Simulation summary

## amorphous phase of AlN, reaction Al-N + CH3OH → Al-OCH3 + H-N of one molecule with one Al-N bond, one bond chosen as representative, 1.87 Å long, coordination 4 N at the attacked Al and 3 Al at the leaving N, angles to the bond at that N 110° and 114°
rev-vdW-DF2 on r2SCAN+rVV10 geometries results
remark: the same calculation in r2SCAN+rVV10 missed its lab check on reaction energies; a learned potential made the glass; other bonds change too; the search is unsure in glasses with a metal; the molecule splits at another bond first; the attacked bond doesn't fully break
overall reaction energy from the free gas molecule and guest-free glass to the product (negative if downhill): 4.43 eV

## Nb [Im-3m], interstitial F at the coherent twin boundary on (112), after sliding sideways from the ideal structure
r²SCAN results
Bader charge of F at the lowest-energy site in the fault: -0.86 e
d$_{NN}$(F), lowest-energy fault site: 2.058 Å
net atomic charge of F from Bader analysis, far from the fault: -0.87 e
nearest-neighbor distance of F far from the fault: 2.078 Å
defect relaxation volume away from the fault, in the bulk-like region: 10.8 Å3

## SiH$_{3}$Cl adsorbed on the Cl-precovered (8.5 nm⁻²), Co/Si-terminated CoSi(100) surface, A = 1.17 nm²
r2SCAN+rVV10//rev-vdW-DF2 results
remark: the same calculation in rev-vdW-DF2 missed its lab check on clean surfaces; the surface itself rearranges; an adsorbed state may be short-lived; it may split as it lands; the slab's lower magnetic state isn't used; it binds differently on the clean surface
change in adsorption energy relative to the clean surface (positive = weaker binding): 1.50 eV

## (10-10) surface of β-Si$_{3}$N$_{4}$ bearing 4.5 NH$_{2}$ and 4.5 NH per square nanometer, band of the bend of NH bonded to two Si (2 modes per cell) at the reacting site before the step N-H* + Hf(NMe2)4 → N-Hf(NMe2)3* + HNMe2, simulation cell of 1.3 nm²
r2SCAN+rVV10 results
remark: such values missed their lab check in r2SCAN+rVV10
lowest harmonic frequency in the band: 1157 cm^-1
harmonic frequency ω of the band's highest-frequency mode: 1167 cm^-1

## In-Ga-Zn oxide (amorphous, 2:1:2 metal atomic ratio), O atom (bonded to 2 In, 1 Ga and 1 Zn; 2.75 Å from the defect) at an O vacancy holding one H (charge +1; as H on metal; the missing O was bonded to 1 In, 1 Ga and 1 Zn; nearest metals Ga at 1.7 Å, In at 2.3 Å, Zn at 2.4 Å, In at 3.3 Å and Zn at 3.3 Å)
r²SCAN results
remark: such values missed their lab check; a learned potential made the glass
¹⁷O QCC (C_Q): 4.57 MHz
η$_{Q}$: 0.35

## Pt$_{2}$Si [I4/mmm, No. 139], isolated 1.65 nm thick (101) slab, atomic layers: 15, termination: Pt on Si (both faces), unrelaxed first interlayer spacing: 0.82 Å, temperature: 300 K, current direction: [1-1-1]
PBEsol on rescaled r2SCAN geometries results
remark: not checked against measurements
ballistic-limit G/W: 11.4 G₀/nm
ballistic conductance per unit area: 0.538 ×10¹⁵ S/m²
Sharvin conductance per unit area relative to the bulk value: 0.662
σ/σ$_{bulk}$ in the constant relaxation time approximation with τ = τ$_{bulk}$: 0.486

## CuBr(110), reaction Cu* + Br* + 2 CO(g) → Cu vacancy + CuBr(CO)2(g) at a top Cu atom (originally bonded to 3 Br), 1.78 nm² cell
HSE06-D3(BJ)//r2SCAN+rVV10 results
remark: not checked against measurements; the whole slab distorted, so it may not be the real surface
overall ΔE per removed atom: 0.97 eV

## *RhCl(CO)$_{2}$ + *H → *Rh(CO)$_{2}$ + *HCl on Rh(100)
r2SCAN+rVV10//rev-vdW-DF2 results
remark: the same calculation in rev-vdW-DF2 missed its lab check; close to its periodic image, so may depend on the cell's size; the path's real top is probably higher; only an estimate, as no saddle converged; a reactant or product has no intact minimum
activation energy relative to the separately adsorbed reactants: 1.68 eV

## clean (110)-oriented GaAs surface, surface Ga atom (bonded to 3 As, and to N of the adsorbate; 0.2 Å below the adsorbate-free surface's top heavy atom) beside the adsorbed product of the step N2H4 → NHNH2* + H* (N2H4 dissociates at a bond to H), adsorption density 0.74 nm⁻²
PBEsol ΔSCF on r2SCAN+rVV10 geometries results
remark: its lab check passed, but had no case like this; the product may have lower forms
XPS chemical shift of Ga 2p3/2 from the substrate component: -0.04 eV

## Ge dangling bond backed by Si_2Ge, with added O, in the interface region of SiO$_{2}$ on a strain-relaxed Si$_{0.5}$Ge$_{0.5}$(001) substrate, 0.9 Å from interface 1 on the Si$_{0.5}$Ge$_{0.5}$ side
HSE results
remark: one site in one model; the site was built around H, so may be tight; a lower structure may be missing; the passivant also bonds to other atoms; its rebonding leaves an atom further out short of a bond; not checked against measurements
passivation reaction energy relative to O$_{2}$ molecules, with the Fermi level at Si$_{0.5}$Ge$_{0.5}$ midgap (negative if exothermic): -3.17 eV
passivation reaction energy (negative if exothermic) from H2O, releasing H2 (Fermi level at mid-gap of Si0.5Ge0.5): -0.55 eV

## vacant N site near the boundary between HfO$_{2}$ and GaN(0001), 1.5 Å into the GaN from interface 1 (Ga-face (0001) GaN against HfO$_{2}$), site bonded to 4 Ga
HISS results
remark: one site in one model; one charge is only metastable; the defect moves or rebonds away from this site; includes a wider rearrangement of the stack; the same calculation in HSE06 missed its lab check
+1/0 CTL relative to the GaN VBM: 5.33 eV
+1/-1 CTL relative to the GaN VBM: 4.25 eV

## corundum (Al$_{2}$O$_{3}$), Ta substituting for Al, charge -1, spin 3/2, about C3 symmetry, nucleus: Al with 6 O at 1.81 to 1.98 Å, 3.55 Å from the atom with the most spin, mean of 3 alike
PBEsol on HSE06 geometries results
remark: the isotropic part lacks core polarization
isotropic ²⁷Al HFCC: 10.9 MHz
²⁷Al dipolar hyperfine coupling b (A$_{∥}$ = a$_{iso}$ + 2b): 0.57 MHz

## indium gallium oxide (amorphous, 1 In per 2 Ga), O atom (bonded to 3 Ga at 1.82 to 2.02 Å), melt-quench model no. 3, without defects
r²SCAN results
remark: such values missed their lab check; a learned potential made the glass
¹⁷O QCC (C_Q): 4.86 MHz
η$_{Q}$: 0.47

## hydroxylated bixbyite In2O3(111), with 3.4 bridging OH per nm², N atom (in C4H13N2Si; bonded to 2 C and Si, and to In of the surface) of the adsorbed product of the step O-H* + SiH(NMe2)3 → O-SiH(NMe2)2* + HNMe2, coverage 0.56 per nm²
PBEsol ΔSCF on r2SCAN+rVV10 geometries results
remark: its lab check passed, but had no case like this; the product may have lower forms
N 1s BE (vs. E$_{vac}$ of the adsorbate-free surface, one-point calibration to experiment): 403.54 eV

## In-Ga-Zn oxide (amorphous, 3:2:1 metal atomic ratio), H atom (of a hydroxyl; nearest O at 0.976 and 1.80 Å; its O has In at 2.12 Å (which has 6 O), In at 2.26 Å (6 O)) at interstitial H (charge +1; as a hydroxyl; nearest metals Ga at 2.5 Å, In at 2.6 Å, In at 2.7 Å, In at 2.8 Å and In at 2.8 Å)
LAK on r2SCAN geometries results
remark: such values missed their lab check, which had only other elements; a learned potential made the glass
²H NMR quadrupolar coupling parameter C_Q: 0.252 MHz
η$_{Q}$: 0.01

## the aqueous cleavage of the Si-F bond of Si(OH)3-F by water, 4 further explicit waters, in pure water, associative path
LC-ωPBE-D3(BJ)/SMD//B3LYP-D4 results
remark: this method missed its lab check; in ωB97M-V/SMD it lies below a neighboring minimum, so is no barrier from that side
Gibbs free energy of the second transition state (H transfer) relative to the separated reactants at 25 °C: 38.4 kJ mol⁻¹